* gaseous CH2(SiH3)2⁺, doublet, cation of: 1,3-disilapropane: ωB97X-D3(BJ) net charge on each SiH3 group from Hirshfeld population analysis 0.44 e, net charge on the CH2 group from Hirshfeld population analysis 0.12 e, Hirshfeld spin density on each SiH3 group 0.23, Hirshfeld ρ_s(CH2 group) 0.54
* gaseous n-Si4H10⁻, doublet, anion of: tetrasilane: ωB97X-D3(BJ) net charge on each SiH3 group from Hirshfeld population analysis -0.26 e, net charge on each SiH2 group from Hirshfeld population analysis -0.24 e, Hirshfeld spin density on each SiH3 group 0.22, Hirshfeld spin density on each SiH2 group 0.28